Relaxed structures from a DFT study of atomic H adsorbed on Co/Si-terminated CoSi(100) precovered with 1.3 iPr-amd per nm²

They can include metastable forms and reference structures, such as a clean host or a free molecule. Learned potentials proposed many of the starting structures, and made any amorphous part.

A slab (C16Co64H35N4Si64), relaxed in rev-vdW-DF2 with the first 64 atoms held:
183
Lattice="12.4992 0 0 0 12.4992 0 0 0 25" pbc="T T F"
Co 0 2.219 6
Co 6.25 2.219 6
Co 3.125 5.344 6
Co 9.374 5.344 6
Co 0 8.469 6
Co 6.25 8.469 6
Co 3.125 11.594 6
Co 9.374 11.594 6
Si 0.983 0 6.055
Si 7.232 0 6.055
Si 4.107 3.125 6.055
Si 10.357 3.125 6.055
Si 0.983 6.25 6.055
Si 7.232 6.25 6.055
Si 4.107 9.374 6.055
Si 10.357 9.374 6.055
Si 4.687 0.58 6.874
Si 10.937 0.58 6.874
Co 2.468 1.562 6.929
Co 8.718 1.562 6.929
Si 1.562 3.704 6.874
Si 7.812 3.704 6.874
Co 5.593 4.687 6.929
Co 11.842 4.687 6.929
Si 4.687 6.829 6.874
Si 10.937 6.829 6.874
Co 2.468 7.812 6.929
Co 8.718 7.812 6.929
Si 1.562 9.954 6.874
Si 7.812 9.954 6.874
Co 5.593 10.937 6.929
Co 11.842 10.937 6.929
Co 4.687 2.468 8.21
Co 10.937 2.468 8.21
Co 1.562 5.593 8.21
Co 7.812 5.593 8.21
Co 4.687 8.718 8.21
Co 10.937 8.718 8.21
Co 1.562 11.842 8.21
Co 7.812 11.842 8.21
Si 0.58 1.562 8.264
Si 6.829 1.562 8.264
Si 3.704 4.687 8.264
Si 9.954 4.687 8.264
Si 0.58 7.812 8.264
Si 6.829 7.812 8.264
Si 3.704 10.937 8.264
Si 9.954 10.937 8.264
Co 5.344 0 9.139
Co 11.594 0 9.139
Si 3.125 0.983 9.084
Si 9.374 0.983 9.084
Co 2.219 3.125 9.139
Co 8.469 3.125 9.139
Si 0 4.107 9.084
Si 6.25 4.107 9.084
Co 5.344 6.25 9.139
Co 11.594 6.25 9.139
Si 3.125 7.232 9.084
Si 9.374 7.232 9.084
Co 2.219 9.374 9.139
Co 8.469 9.374 9.139
Si 0 10.357 9.084
Si 6.25 10.357 9.084
Co 0.015 2.216 10.423
Co 6.262 2.22 10.424
Co 3.138 5.347 10.429
Co 9.388 5.337 10.419
Co 0.009 8.472 10.427
Co 6.262 8.472 10.425
Co 3.138 11.598 10.431
Co 9.387 11.587 10.413
Si 0.991 0.001 10.501
Si 4.105 3.12 10.491
Si 10.361 3.123 10.48
Si 0.992 6.247 10.499
Si 7.231 6.243 10.483
Si 4.106 9.372 10.494
Si 10.359 9.377 10.492
Si 7.232 12.49 10.486
Si 4.706 0.557 11.333
Si 10.943 0.572 11.301
Co 2.49 1.522 11.349
Co 8.73 1.52 11.295
Si 1.569 3.709 11.293
Si 7.828 3.678 11.294
Co 5.593 4.682 11.338
Co 11.857 4.673 11.297
Si 4.708 6.807 11.332
Si 10.936 6.82 11.301
Co 2.492 7.771 11.342
Co 8.733 7.769 11.301
Si 7.829 9.935 11.294
Si 1.567 9.96 11.297
Co 5.6 10.934 11.341
Co 11.857 10.937 11.314
Co 4.704 2.462 12.592
Co 10.968 2.492 12.591
Co 1.629 5.64 12.638
Co 7.859 5.578 12.588
Co 4.706 8.712 12.596
Co 10.971 8.742 12.612
Co 7.879 11.842 12.604
Co 1.629 11.889 12.639
Si 0.573 1.52 12.801
Si 6.836 1.505 12.817
Si 6.838 7.748 12.82
Si 0.587 7.797 12.784
Si 3.729 4.67 12.859
Si 9.98 4.657 12.853
Si 3.733 10.925 12.871
Si 9.99 10.897 12.868
Si 9.485 0.93 13.449
Co 8.464 3.032 13.408
Co 2.179 3.082 13.36
Si 6.34 3.98 13.434
Si 0.078 4.085 13.434
Co 11.578 6.204 13.413
Co 2.187 9.336 13.361
Co 8.454 9.29 13.392
Si 6.341 10.236 13.434
Si 9.464 7.177 13.461
Si 0.079 10.346 13.475
Co 11.577 12.4 13.496
Si 3.3 0.936 13.634
Co 5.387 6.107 13.562
Si 3.296 7.18 13.623
Co 5.391 12.363 13.559
H 11.31 0.016 14.979
H 1.678 2.28 15.13
H 1.667 8.515 15.111
H 7.319 5.776 15.331
H 7.335 11.992 15.31
N 5.407 0.131 15.481
N 3.286 1.059 15.466
N 5.369 6.347 15.489
N 3.243 7.259 15.454
C 2.221 1.917 16.048
H 0.703 6.464 15.972
C 2.148 8.079 16.032
C 4.393 0.66 16.149
H 0.802 0.286 16.23
H 3.538 3.651 16.191
C 6.635 5.952 16.174
C 4.334 6.841 16.151
C 6.67 12.21 16.158
H 7.417 1.739 16.34
H 6.071 3.855 16.253
H 6.042 10.136 16.273
H 7.312 8 16.399
H 3.455 9.786 16.392
C 2.696 3.201 16.74
H 1.869 3.929 16.73
C 1.036 7.249 16.671
C 1.153 1.144 16.821
C 2.571 9.309 16.844
H 1.75 10.043 16.815
C 7.406 0.811 16.931
C 6.545 4.608 16.904
H 0.173 7.895 16.897
C 6.538 10.884 16.913
H 0.287 1.799 17.003
C 7.313 7.065 16.98
H 8.453 0.496 17.066
H 7.561 4.253 17.138
H 8.364 6.781 17.146
H 7.542 10.503 17.156
C 4.433 0.861 17.644
H 1.35 6.765 17.609
C 4.318 6.966 17.655
H 1.51 0.783 17.798
H 2.989 3.048 17.788
H 5.979 4.645 17.847
H 6.995 1.029 17.925
H 4.879 1.835 17.893
H 2.779 9.086 17.899
H 5.97 10.957 17.852
H 3.299 6.866 18.04
H 6.863 7.257 17.963
H 4.707 7.945 17.972
H 5.031 0.087 18.129
H 3.427 0.829 18.07
H 4.933 6.195 18.122

A slab (C16Co64H35N4Si64), relaxed in rev-vdW-DF2 with the first 64 atoms held:
183
Lattice="12.4992 0 0 0 12.4992 0 0 0 25" pbc="T T F"
Co 0 2.219 6
Co 6.25 2.219 6
Co 3.125 5.344 6
Co 9.374 5.344 6
Co 0 8.469 6
Co 6.25 8.469 6
Co 3.125 11.594 6
Co 9.374 11.594 6
Si 0.983 0 6.055
Si 7.232 0 6.055
Si 4.107 3.125 6.055
Si 10.357 3.125 6.055
Si 0.983 6.25 6.055
Si 7.232 6.25 6.055
Si 4.107 9.374 6.055
Si 10.357 9.374 6.055
Si 4.687 0.58 6.874
Si 10.937 0.58 6.874
Co 2.468 1.562 6.929
Co 8.718 1.562 6.929
Si 1.562 3.704 6.874
Si 7.812 3.704 6.874
Co 5.593 4.687 6.929
Co 11.842 4.687 6.929
Si 4.687 6.829 6.874
Si 10.937 6.829 6.874
Co 2.468 7.812 6.929
Co 8.718 7.812 6.929
Si 1.562 9.954 6.874
Si 7.812 9.954 6.874
Co 5.593 10.937 6.929
Co 11.842 10.937 6.929
Co 4.687 2.468 8.21
Co 10.937 2.468 8.21
Co 1.562 5.593 8.21
Co 7.812 5.593 8.21
Co 4.687 8.718 8.21
Co 10.937 8.718 8.21
Co 1.562 11.842 8.21
Co 7.812 11.842 8.21
Si 0.58 1.562 8.264
Si 6.829 1.562 8.264
Si 3.704 4.687 8.264
Si 9.954 4.687 8.264
Si 0.58 7.812 8.264
Si 6.829 7.812 8.264
Si 3.704 10.937 8.264
Si 9.954 10.937 8.264
Co 5.344 0 9.139
Co 11.594 0 9.139
Si 3.125 0.983 9.084
Si 9.374 0.983 9.084
Co 2.219 3.125 9.139
Co 8.469 3.125 9.139
Si 0 4.107 9.084
Si 6.25 4.107 9.084
Co 5.344 6.25 9.139
Co 11.594 6.25 9.139
Si 3.125 7.232 9.084
Si 9.374 7.232 9.084
Co 2.219 9.374 9.139
Co 8.469 9.374 9.139
Si 0 10.357 9.084
Si 6.25 10.357 9.084
Co 0.015 2.215 10.421
Co 6.254 2.222 10.42
Co 3.142 5.348 10.425
Co 9.387 5.337 10.418
Co 0.011 8.463 10.426
Co 6.262 8.473 10.429
Co 3.141 11.597 10.425
Co 9.387 11.588 10.424
Si 0.989 -0.001 10.495
Si 4.105 3.123 10.497
Si 10.357 3.124 10.486
Si 0.99 6.249 10.495
Si 7.231 6.241 10.483
Si 4.107 9.372 10.498
Si 10.357 9.37 10.492
Si 7.234 12.494 10.484
Si 4.697 0.566 11.332
Si 10.942 0.564 11.296
Co 2.492 1.525 11.333
Co 8.731 1.528 11.319
Si 1.571 3.708 11.287
Si 7.824 3.678 11.299
Co 5.594 4.686 11.347
Co 11.86 4.666 11.301
Si 4.704 6.812 11.335
Si 10.939 6.816 11.299
Co 2.492 7.774 11.336
Co 8.731 7.77 11.303
Si 7.826 9.939 11.301
Si 1.571 9.957 11.286
Co 5.595 10.943 11.342
Co 11.86 10.912 11.303
Co 4.7 2.467 12.609
Co 10.977 2.486 12.589
Co 1.627 5.634 12.62
Co 7.849 5.575 12.591
Co 4.703 8.714 12.606
Co 10.974 8.735 12.611
Co 1.625 11.883 12.619
Co 7.86 11.855 12.605
Si 6.815 1.516 12.776
Si 0.599 1.555 12.793
Si 9.97 4.649 12.844
Si 0.6 7.799 12.802
Si 6.835 7.758 12.808
Si 3.739 4.687 12.861
Si 3.741 10.941 12.866
Si 9.978 10.908 12.857
Co 2.21 3.102 13.353
Si 0.101 4.072 13.44
Co 11.579 6.192 13.405
Co 8.452 9.293 13.401
Co 2.212 9.35 13.35
Si 0.099 10.33 13.442
Si 6.333 10.256 13.444
Co 11.578 12.454 13.405
Si 9.475 0.944 13.5
Co 8.447 3.034 13.461
Si 6.33 3.997 13.47
Si 9.464 7.171 13.456
Si 3.242 0.933 13.63
Co 5.377 6.133 13.567
Si 3.25 7.181 13.628
Co 5.368 12.389 13.573
H 8.704 1.972 14.671
H 1.121 1.28 15.212
H 1.153 7.521 15.237
H 7.304 5.871 15.314
H 7.284 12.191 15.352
N 5.298 0.136 15.494
N 3.083 0.808 15.456
N 5.345 6.423 15.479
N 3.128 7.094 15.459
C 1.778 1.132 16.086
C 4.282 6.852 16.143
C 1.825 7.396 16.104
H 7.355 8.173 16.12
C 4.221 0.536 16.154
H 2.279 3.237 16.242
H 1.203 5.332 16.217
C 6.644 6.127 16.156
H 1.115 11.578 16.177
C 6.586 12.333 16.19
H 2.293 9.512 16.257
H 6.098 10.219 16.267
H 7.093 1.928 16.487
H 6.066 4.06 16.451
C 1.741 2.472 16.827
C 7.332 7.323 16.82
C 1.762 8.74 16.838
C 1.139 12.459 16.833
H 0.694 2.801 16.922
C 1.232 6.214 16.872
H 0.709 9.053 16.921
C 6.542 10.987 16.919
C 7.198 0.971 17.017
C 6.585 4.856 17.009
H 8.377 7.047 17.033
H 0.098 0.222 17.081
H 8.277 0.776 17.123
H 7.609 4.507 17.213
H 0.197 6.456 17.159
H 7.566 10.668 17.166
C 4.237 0.777 17.643
C 4.329 7.171 17.617
H 4.525 8.248 17.746
H 4.539 1.817 17.843
H 2.175 2.439 17.836
H 1.779 5.947 17.788
H 6.875 7.656 17.761
H 1.643 12.181 17.77
H 2.184 8.716 17.852
H 5.963 11.013 17.854
H 6.782 1.075 18.027
H 6.073 4.983 17.975
H 3.251 0.626 18.084
H 5.115 6.62 18.13
H 3.38 6.946 18.108
H 4.939 0.116 18.153

A slab (C16Co64H35N4Si64), relaxed in rev-vdW-DF2 with the first 64 atoms held:
183
Lattice="12.4992 0 0 0 12.4992 0 0 0 25" pbc="T T F"
Co 0 2.219 6
Co 6.25 2.219 6
Co 3.125 5.344 6
Co 9.374 5.344 6
Co 0 8.469 6
Co 6.25 8.469 6
Co 3.125 11.594 6
Co 9.374 11.594 6
Si 0.983 0 6.055
Si 7.232 0 6.055
Si 4.107 3.125 6.055
Si 10.357 3.125 6.055
Si 0.983 6.25 6.055
Si 7.232 6.25 6.055
Si 4.107 9.374 6.055
Si 10.357 9.374 6.055
Si 4.687 0.58 6.874
Si 10.937 0.58 6.874
Co 2.468 1.562 6.929
Co 8.718 1.562 6.929
Si 1.562 3.704 6.874
Si 7.812 3.704 6.874
Co 5.593 4.687 6.929
Co 11.842 4.687 6.929
Si 4.687 6.829 6.874
Si 10.937 6.829 6.874
Co 2.468 7.812 6.929
Co 8.718 7.812 6.929
Si 1.562 9.954 6.874
Si 7.812 9.954 6.874
Co 5.593 10.937 6.929
Co 11.842 10.937 6.929
Co 4.687 2.468 8.21
Co 10.937 2.468 8.21
Co 1.562 5.593 8.21
Co 7.812 5.593 8.21
Co 4.687 8.718 8.21
Co 10.937 8.718 8.21
Co 1.562 11.842 8.21
Co 7.812 11.842 8.21
Si 0.58 1.562 8.264
Si 6.829 1.562 8.264
Si 3.704 4.687 8.264
Si 9.954 4.687 8.264
Si 0.58 7.812 8.264
Si 6.829 7.812 8.264
Si 3.704 10.937 8.264
Si 9.954 10.937 8.264
Co 5.344 0 9.139
Co 11.594 0 9.139
Si 3.125 0.983 9.084
Si 9.374 0.983 9.084
Co 2.219 3.125 9.139
Co 8.469 3.125 9.139
Si 0 4.107 9.084
Si 6.25 4.107 9.084
Co 5.344 6.25 9.139
Co 11.594 6.25 9.139
Si 3.125 7.232 9.084
Si 9.374 7.232 9.084
Co 2.219 9.374 9.139
Co 8.469 9.374 9.139
Si 0 10.357 9.084
Si 6.25 10.357 9.084
Co 0.006 2.212 10.415
Co 6.266 2.224 10.425
Co 3.137 5.337 10.424
Co 9.388 5.348 10.425
Co 0.014 8.462 10.422
Co 6.262 8.473 10.429
Co 3.137 11.59 10.43
Co 9.385 11.595 10.423
Si 0.987 -0.001 10.489
Si 4.117 3.126 10.496
Si 10.353 3.123 10.482
Si 0.985 6.245 10.488
Si 7.231 6.247 10.491
Si 4.116 9.372 10.501
Si 10.356 9.369 10.483
Si 7.23 12.497 10.492
Si 4.698 0.587 11.287
Si 10.945 0.557 11.289
Co 2.482 1.558 11.316
Co 8.715 1.561 11.34
Si 1.562 3.691 11.304
Si 7.831 3.685 11.332
Co 11.859 4.647 11.306
Co 5.619 4.651 11.343
Si 4.693 6.836 11.289
Si 10.953 6.807 11.295
Co 2.482 7.795 11.299
Co 8.716 7.81 11.338
Si 1.563 9.949 11.304
Si 7.832 9.934 11.332
Co 5.619 10.898 11.346
Co 11.86 10.896 11.299
Co 4.756 2.516 12.625
Co 10.976 2.465 12.588
Co 1.593 5.605 12.607
Co 7.833 5.59 12.594
Co 10.984 8.713 12.59
Co 4.754 8.763 12.64
Co 7.829 11.839 12.596
Co 1.601 11.887 12.618
Si 0.582 1.55 12.806
Si 9.964 4.63 12.824
Si 3.704 4.654 12.775
Si 0.605 7.786 12.845
Si 3.712 10.915 12.781
Si 9.963 10.881 12.82
Si 6.855 1.552 12.873
Si 6.855 7.796 12.863
Si 9.461 0.862 13.434
Co 5.304 6.208 13.357
Co 11.582 6.172 13.405
Si 9.463 7.116 13.434
Si 3.202 7.212 13.433
Co 2.201 9.33 13.416
Co 11.577 12.421 13.388
Co 5.301 12.47 13.362
Si 3.208 0.974 13.467
Co 2.187 3.071 13.497
Si 0.082 4.059 13.486
Si 0.092 10.315 13.461
Co 8.51 2.99 13.562
Si 6.423 4.06 13.623
Co 8.509 9.24 13.561
Si 6.418 10.311 13.62
H 2.431 1.974 14.674
H 4.808 5.427 15.105
H 4.792 11.658 15.108
H 10.437 2.62 15.332
H 10.439 8.897 15.334
N 8.501 3.238 15.488
N 6.382 4.165 15.455
N 8.493 9.483 15.488
N 6.369 10.4 15.452
C 5.312 5.021 16.028
H 3.829 9.61 15.975
C 5.276 11.223 16.028
H 3.84 3.431 16.078
C 7.459 9.982 16.149
C 9.759 2.818 16.175
C 7.476 3.751 16.15
H 9.178 6.986 16.248
C 9.755 9.079 16.175
H 9.144 0.736 16.258
H 6.649 6.726 16.28
H 6.581 0.433 16.379
H 10.475 4.853 16.4
H 10.45 11.12 16.402
C 4.204 4.239 16.73
C 4.163 10.396 16.671
H 4.877 0.688 16.808
C 5.777 6.275 16.78
H 4.963 7.016 16.756
C 5.7 12.456 16.836
C 9.632 1.48 16.91
H 3.356 4.909 16.943
C 9.651 7.735 16.904
H 3.301 11.043 16.897
C 10.468 3.915 16.976
C 10.442 10.185 16.983
H 11.516 3.612 17.124
H 10.663 7.374 17.144
H 11.491 9.892 17.149
H 10.637 1.102 17.152
H 4.479 9.914 17.61
H 4.531 3.797 17.684
C 7.481 3.911 17.651
C 7.447 10.116 17.653
H 9.06 1.535 17.848
H 6.022 6.085 17.835
H 9.079 7.775 17.842
H 7.91 4.882 17.939
H 5.912 12.236 17.892
H 10.036 4.11 17.967
H 6.429 10.024 18.042
H 9.994 10.381 17.966
H 7.843 11.094 17.962
H 8.074 3.129 18.128
H 6.465 3.857 18.051
H 8.059 9.344 18.122

A slab (C16Co64H35N4Si64), relaxed in rev-vdW-DF2 with the first 64 atoms held:
183
Lattice="12.4992 0 0 0 12.4992 0 0 0 25" pbc="T T F"
Co 0 2.219 6
Co 6.25 2.219 6
Co 3.125 5.344 6
Co 9.374 5.344 6
Co 0 8.469 6
Co 6.25 8.469 6
Co 3.125 11.594 6
Co 9.374 11.594 6
Si 0.983 0 6.055
Si 7.232 0 6.055
Si 4.107 3.125 6.055
Si 10.357 3.125 6.055
Si 0.983 6.25 6.055
Si 7.232 6.25 6.055
Si 4.107 9.374 6.055
Si 10.357 9.374 6.055
Si 4.687 0.58 6.874
Si 10.937 0.58 6.874
Co 2.468 1.562 6.929
Co 8.718 1.562 6.929
Si 1.562 3.704 6.874
Si 7.812 3.704 6.874
Co 5.593 4.687 6.929
Co 11.842 4.687 6.929
Si 4.687 6.829 6.874
Si 10.937 6.829 6.874
Co 2.468 7.812 6.929
Co 8.718 7.812 6.929
Si 1.562 9.954 6.874
Si 7.812 9.954 6.874
Co 5.593 10.937 6.929
Co 11.842 10.937 6.929
Co 4.687 2.468 8.21
Co 10.937 2.468 8.21
Co 1.562 5.593 8.21
Co 7.812 5.593 8.21
Co 4.687 8.718 8.21
Co 10.937 8.718 8.21
Co 1.562 11.842 8.21
Co 7.812 11.842 8.21
Si 0.58 1.562 8.264
Si 6.829 1.562 8.264
Si 3.704 4.687 8.264
Si 9.954 4.687 8.264
Si 0.58 7.812 8.264
Si 6.829 7.812 8.264
Si 3.704 10.937 8.264
Si 9.954 10.937 8.264
Co 5.344 0 9.139
Co 11.594 0 9.139
Si 3.125 0.983 9.084
Si 9.374 0.983 9.084
Co 2.219 3.125 9.139
Co 8.469 3.125 9.139
Si 0 4.107 9.084
Si 6.25 4.107 9.084
Co 5.344 6.25 9.139
Co 11.594 6.25 9.139
Si 3.125 7.232 9.084
Si 9.374 7.232 9.084
Co 2.219 9.374 9.139
Co 8.469 9.374 9.139
Si 0 10.357 9.084
Si 6.25 10.357 9.084
Co 0.014 2.212 10.422
Co 6.265 2.224 10.425
Co 3.14 5.342 10.431
Co 9.382 5.347 10.426
Co 0.006 8.462 10.415
Co 6.268 8.473 10.42
Co 3.139 11.588 10.424
Co 9.387 11.599 10.427
Si 4.114 3.125 10.495
Si 10.356 3.12 10.484
Si 0.987 6.247 10.489
Si 7.23 6.247 10.498
Si 4.115 9.376 10.49
Si 10.353 9.373 10.483
Si 0.985 12.493 10.489
Si 7.231 12.497 10.495
Si 4.696 0.58 11.287
Si 10.951 0.56 11.298
Co 2.484 1.539 11.302
Co 8.717 1.563 11.342
Si 1.568 3.697 11.303
Si 7.827 3.689 11.334
Co 5.617 4.65 11.34
Co 11.862 4.648 11.3
Si 4.703 6.829 11.289
Si 10.943 6.809 11.292
Co 2.482 7.802 11.317
Co 8.715 7.813 11.344
Si 1.566 9.939 11.303
Si 7.826 9.937 11.333
Co 5.617 10.901 11.334
Co 11.86 10.898 11.306
Co 4.748 2.503 12.616
Co 10.985 2.467 12.593
Co 1.606 5.632 12.618
Co 7.823 5.59 12.611
Co 10.976 8.719 12.591
Co 4.75 8.756 12.602
Co 1.597 11.849 12.606
Co 7.827 11.839 12.603
Si 0.608 1.532 12.846
Si 9.96 4.641 12.804
Si 3.727 4.674 12.804
Si 0.584 7.796 12.807
Si 3.718 10.914 12.793
Si 9.96 10.89 12.807
Si 6.86 1.56 12.857
Si 6.856 7.81 12.868
Si 3.219 0.95 13.439
Si 9.458 0.88 13.449
Co 2.21 3.073 13.408
Co 5.32 6.228 13.375
Co 11.577 6.173 13.39
Si 9.456 7.128 13.45
Co 11.581 12.423 13.407
Co 5.329 12.47 13.357
Si 0.1 4.061 13.456
Si 3.217 7.217 13.466
Co 2.194 9.314 13.488
Si 0.089 10.307 13.481
Co 8.5 3.017 13.556
Si 6.37 4.052 13.629
Co 8.497 9.264 13.557
Si 6.372 10.299 13.618
H 2.456 8.232 14.676
H 4.224 4.149 15.242
H 4.248 10.494 15.247
H 10.431 2.764 15.312
H 10.447 9.068 15.292
N 6.256 10.223 15.449
N 8.464 3.28 15.474
N 6.227 3.876 15.457
N 8.482 9.589 15.464
H 5.226 6.35 15.683
H 5.242 0.157 15.951
H 10.442 5.091 15.977
C 9.773 3.038 16.149
C 7.372 3.616 16.146
C 4.933 4.236 16.085
C 9.791 9.328 16.136
C 7.424 10.033 16.126
C 4.953 10.512 16.097
H 10.427 11.403 16.103
C 4.88 5.702 16.517
H 9.263 7.25 16.46
H 4.526 8.433 16.493
H 9.236 0.983 16.585
C 10.422 4.294 16.738
C 4.84 11.925 16.677
H 4.576 2.221 16.821
H 3.843 5.99 16.751
C 10.472 10.538 16.784
H 3.778 12.17 16.839
H 11.537 10.296 16.931
H 11.467 4.063 17
C 9.75 8.071 17.01
C 4.446 9.396 17.013
C 9.775 1.813 17.07
C 4.384 3.258 17.129
H 10.813 1.484 17.232
H 3.292 3.391 17.182
H 10.778 7.755 17.245
H 3.38 9.573 17.227
H 5.509 5.93 17.391
H 9.934 4.694 17.638
C 7.501 10.441 17.577
H 7.795 11.502 17.632
H 5.371 12.06 17.631
C 7.342 3.677 17.653
H 10.06 10.833 17.757
H 6.699 4.488 18.006
H 9.214 8.207 17.961
H 4.969 9.317 17.977
H 9.322 1.99 18.055
H 6.947 2.733 18.058
H 4.783 3.409 18.141
H 8.336 3.829 18.07
H 8.239 9.857 18.129
H 6.54 10.339 18.081

A slab (C16Co64H34N4Si64), relaxed in rev-vdW-DF2 with the first 64 atoms held:
182
Lattice="12.4992 0 0 0 12.4992 0 0 0 25" pbc="T T F"
Co 0 2.219 6
Co 6.25 2.219 6
Co 3.125 5.344 6
Co 9.374 5.344 6
Co 0 8.469 6
Co 6.25 8.469 6
Co 3.125 11.594 6
Co 9.374 11.594 6
Si 0.983 0 6.055
Si 7.232 0 6.055
Si 4.107 3.125 6.055
Si 10.357 3.125 6.055
Si 0.983 6.25 6.055
Si 7.232 6.25 6.055
Si 4.107 9.374 6.055
Si 10.357 9.374 6.055
Si 4.687 0.58 6.874
Si 10.937 0.58 6.874
Co 2.468 1.562 6.929
Co 8.718 1.562 6.929
Si 1.562 3.704 6.874
Si 7.812 3.704 6.874
Co 5.593 4.687 6.929
Co 11.842 4.687 6.929
Si 4.687 6.829 6.874
Si 10.937 6.829 6.874
Co 2.468 7.812 6.929
Co 8.718 7.812 6.929
Si 1.562 9.954 6.874
Si 7.812 9.954 6.874
Co 5.593 10.937 6.929
Co 11.842 10.937 6.929
Co 4.687 2.468 8.21
Co 10.937 2.468 8.21
Co 1.562 5.593 8.21
Co 7.812 5.593 8.21
Co 4.687 8.718 8.21
Co 10.937 8.718 8.21
Co 1.562 11.842 8.21
Co 7.812 11.842 8.21
Si 0.58 1.562 8.264
Si 6.829 1.562 8.264
Si 3.704 4.687 8.264
Si 9.954 4.687 8.264
Si 0.58 7.812 8.264
Si 6.829 7.812 8.264
Si 3.704 10.937 8.264
Si 9.954 10.937 8.264
Co 5.344 0 9.139
Co 11.594 0 9.139
Si 3.125 0.983 9.084
Si 9.374 0.983 9.084
Co 2.219 3.125 9.139
Co 8.469 3.125 9.139
Si 0 4.107 9.084
Si 6.25 4.107 9.084
Co 5.344 6.25 9.139
Co 11.594 6.25 9.139
Si 3.125 7.232 9.084
Si 9.374 7.232 9.084
Co 2.219 9.374 9.139
Co 8.469 9.374 9.139
Si 0 10.357 9.084
Si 6.25 10.357 9.084
Co 0.013 2.213 10.421
Co 6.266 2.224 10.425
Co 3.139 5.34 10.428
Co 9.385 5.348 10.427
Co 0.012 8.462 10.421
Co 6.265 8.472 10.425
Co 3.137 11.589 10.427
Co 9.386 11.597 10.426
Si 4.115 3.126 10.495
Si 10.356 3.12 10.483
Si 0.984 6.247 10.49
Si 7.232 6.246 10.497
Si 4.115 9.374 10.494
Si 10.355 9.37 10.483
Si 0.984 12.497 10.491
Si 7.232 12.496 10.495
Si 4.696 0.583 11.286
Si 10.95 0.56 11.297
Co 2.486 1.541 11.303
Co 8.719 1.564 11.341
Si 1.567 3.693 11.3
Si 7.828 3.69 11.333
Co 11.859 4.647 11.302
Co 5.618 4.651 11.337
Si 4.699 6.831 11.291
Si 10.949 6.81 11.297
Co 2.484 7.791 11.3
Co 8.717 7.813 11.342
Si 1.565 9.944 11.299
Si 7.827 9.937 11.333
Co 5.617 10.899 11.334
Co 11.858 10.897 11.302
Co 4.752 2.508 12.616
Co 10.983 2.465 12.592
Co 1.603 5.616 12.609
Co 7.826 5.59 12.61
Co 10.981 8.715 12.592
Co 4.751 8.758 12.619
Co 7.827 11.839 12.604
Co 1.603 11.866 12.611
Si 9.96 4.638 12.805
Si 3.728 4.678 12.8
Si 3.728 10.929 12.799
Si 9.959 10.887 12.804
Si 0.606 1.536 12.854
Si 6.864 1.565 12.854
Si 0.604 7.787 12.853
Si 6.861 7.81 12.861
Si 9.458 0.877 13.448
Si 3.228 0.957 13.447
Co 2.214 3.076 13.406
Co 5.333 6.222 13.367
Co 11.579 6.171 13.398
Si 9.457 7.129 13.449
Si 3.219 7.208 13.436
Co 2.212 9.327 13.404
Co 11.579 12.42 13.399
Co 5.338 12.476 13.352
Si 0.098 4.053 13.46
Si 0.097 10.304 13.461
Co 8.502 3.015 13.558
Si 6.375 4.052 13.632
Co 8.497 9.264 13.559
Si 6.371 10.304 13.623
H 4.227 4.16 15.237
H 4.259 10.575 15.235
H 10.43 2.757 15.315
H 10.443 9.077 15.292
N 8.463 3.271 15.476
N 6.227 3.869 15.459
N 8.473 9.576 15.469
N 6.249 10.217 15.453
H 5.251 6.345 15.728
H 10.44 5.082 15.976
H 5.329 0.147 16.105
C 7.37 3.603 16.148
C 4.931 4.227 16.085
C 9.784 9.319 16.138
C 7.411 10.004 16.134
C 4.946 10.514 16.097
H 10.41 11.395 16.108
C 9.771 3.03 16.152
H 4.39 8.441 16.325
H 9.272 7.235 16.449
C 4.883 5.686 16.541
H 9.232 0.976 16.596
C 10.417 4.289 16.74
H 4.54 2.202 16.765
H 3.843 5.979 16.759
C 10.447 10.535 16.794
C 4.861 11.892 16.761
C 4.388 9.358 16.93
H 3.802 12.169 16.883
H 11.46 4.06 17.01
C 9.762 8.053 17.001
H 11.511 10.299 16.963
C 9.777 1.806 17.075
C 4.372 3.232 17.106
H 10.816 1.475 17.229
H 3.283 3.385 17.172
H 10.795 7.741 17.218
H 3.344 9.583 17.198
H 5.492 5.894 17.434
H 9.922 4.691 17.636
C 7.47 10.361 17.599
C 7.337 3.652 17.656
H 7.707 11.433 17.699
H 5.34 11.945 17.749
H 10.015 10.833 17.758
H 4.935 9.159 17.863
H 6.681 4.449 18.016
H 9.24 8.174 17.961
H 9.333 1.987 18.064
H 6.956 2.698 18.052
H 4.781 3.345 18.118
H 8.328 3.815 18.076
H 8.237 9.795 18.127
H 6.515 10.186 18.097
